When a substrate-free HfO2 film 6 cation layers thick, cut parallel to the (101) plane of the tetragonal P42/nmc crystal (H2O adsorbed on both surfaces at 2 per 45 Å² each, indexed to lattice parameters 3.6, 3.6 and 5.2 Å) is calculated with r²SCAN+rVV10 (remark: not checked against measurements; sensitive to the arrangement of H; the k-mesh can miss a band edge), the E_vac − E_CBM(bulk) at the surface with the higher vacuum level is 2.33 eV and the electron affinity from the bulk CBM at the surface with the lower vacuum level is 2.25 eV.
We ran one-shot HSE06 on r²SCAN+rVV10 orbitals and geometries on an isolated slab with 6 metal-atom layers built from bulk P21/c Hf0.5Zr0.5O2 in the (-101) orientation (Hf and Zr ordered on alternating planes, unpassivated) (remark: not checked against measurements; the k-mesh can miss a band edge) and found that its EA (bulk band edge, mean of both faces) is 2.08 eV.
We ran one-shot HSE06 on r²SCAN+rVV10 orbitals and geometries on a free-standing (110) film of 8 cation layers cut from polar orthorhombic (Pca21) ZrO2 (polar axis c, at -3% biaxial strain, bare) (remark: not checked against measurements; it may have no barrier to the lower form; only metastable; the k-mesh can miss a band edge) and found that its E_vac − E_CBM(bulk) at the surface with the higher vacuum level is 2.02 eV and its electron affinity from the bulk CBM at the surface with the lower vacuum level is 1.16 eV.